[r2SCAN] Mg6CoGe2H6 in P-3m1 (remark: the magnetic order is undecided): net magnetic moment = 0.1 μB per atom
[PBEsol with the coupling to phonons] SrIr2GeAs in I4mm: Sommerfeld coefficient γ = 5.59 mJ/(mol K²)
[r²SCAN+rVV10] Tl2TiF6 in Fm-3m: calculated band gap = 4.0 eV
[r2SCAN] Nd2UO6 in Immm: formation energy = -3.6 eV per atom
[r2SCAN] CsKNb2O6 in I4mm, NM calculation: formation energy = -2.7 eV per atom
[phonons alone in PBEsol, at 300 K] NiPdSi in P-62m: mean free path of electrons at 300 K = 11.7 nm
[anisotropic Eliashberg theory in PBEsol] CaAu5 in F-43m: superconducting temperature by anisotropic Eliashberg theory = 0.2 K [lab value: superconducting temperature = 0.38 K (AuBe5 type)]
[r2SCAN] Sr3O(O2)2 in I4/mmm: formation energy = -2.3 eV per atom